compound	space group	functional	remark	result
hexagonal La7Ni3	P63mc, No. 186	LDA	doubtful: it includes the strain energy of another functional's geometry	formation enthalpy -0.2 eV/atom
tetragonal TiVO4	I-4m2, No. 119	SevenNet-l3i5 (machine-learned potential)	without LO-TO splitting	ω_max(Γ) 489 cm-1